Simulation summary

DFT (PBEsol) gives ordered Ga1.5Al0.5O3 (No. 8) (under uniaxial strain of +3.6% in the [100] direction) an electron effective mass of 0.27 electron masses.

DFT (PBEsol) gives ordered Cd0.6Zn0.4S0.6Se0.4 (No. 8) (strained +3.38% in shear between [001] and [010]) an electron effective mass of 0.10 electron masses.

LAK gives a sheet of ordered GaSe0.75S0.25 an electron effective mass of 0.31 electron masses.

r2SCAN meta-GGA predicts that Y5InN6 (No. 10) has an electron effective mass of 0.28 electron masses.

DFT (PBEsol) predicts that omeiite (OsAs2) (Pnnm) (remark: doubtful) has an electron effective mass of 0.83 electron masses.

GLLB-SC predicts that lead metastannate (PbSnO3) (No. 99) (lattice fixed to that of PbTiO3) has an electron effective mass of 0.36 electron masses.

PBE+D3(BJ) predicts that MgSn3O4 (No. 99) has an electron effective mass of 0.43 electron masses.

optB88-vdW gives LuGa2AlO6 (R3) an electron effective mass of 0.31 electron masses.